[SevenNet-l3i5 (machine-learned potential)] Sc5InSb2Te4 (P1, triclinic): polycrystalline transverse sound velocity = 1.966 km s⁻¹, Debye temperature derived from elastic moduli = 218.2 K
[PET-OMat-S (machine-learned potential)] HfZrTiNi (I4/mmm, tetragonal): polycrystalline transverse sound velocity = 2.109 km s⁻¹, Debye temperature derived from elastic moduli = 269.6 K
[PET-OMat-S (machine-learned potential)] Ba2Fe3CuGa10 (Cm, monoclinic): polycrystalline transverse sound velocity = 2.249 km s⁻¹, Debye temperature derived from elastic moduli = 276.6 K
[PET-OMat-S (machine-learned potential)] Mg2HgZnSe2S2 (C2): polycrystalline transverse sound velocity = 2.075 km s⁻¹, Debye temperature derived from elastic moduli = 237.1 K
[EAM (force field)] ZrTaW4 (P63mc): polycrystalline transverse sound velocity = 2.527 km s⁻¹, Debye temperature derived from elastic moduli = 320.3 K
[PET-MAD-S 1.6 (machine-learned potential)] Y2NbVO8 (I-4m2): polycrystalline transverse sound velocity = 3.270 km s⁻¹, Debye temperature derived from elastic moduli = 454.0 K
[MACE-MPA-0 (machine-learned potential)] Hf3TiMo4N4 (I4mm, tetragonal): polycrystalline transverse sound velocity = 3.272 km s⁻¹, Debye temperature derived from elastic moduli = 464.8 K
[PET-MAD-S 1.6 (machine-learned potential)] HfZr3Mo2Si4 (Amm2): polycrystalline transverse sound velocity = 3.971 km s⁻¹, Debye temperature derived from elastic moduli = 508.8 K
[SevenNet-l3i5 (machine-learned potential)] MgHgZn2Se2S2 (Cm, monoclinic): polycrystalline transverse sound velocity = 1.916 km s⁻¹, Debye temperature derived from elastic moduli = 221.3 K
[EAM (force field)] Pt6CuNi3Al6 (I4mm, tetragonal) (remark: doubtful: it relaxed to a cell whose proportions differ from the given one's by over 8%): polycrystalline transverse sound velocity = 2.163 km s⁻¹, Debye temperature derived from elastic moduli = 298.5 K
[HSE12s] La2AlGa (Cmcm, orthorhombic): polycrystalline transverse sound velocity = 2.518 km s⁻¹, Debye temperature derived from elastic moduli = 279.7 K
[Stillinger-Weber (force field)] Zn2CdHgTeSe3 (Cm, monoclinic): polycrystalline transverse sound velocity = 2.059 km s⁻¹, Debye temperature derived from elastic moduli = 229.3 K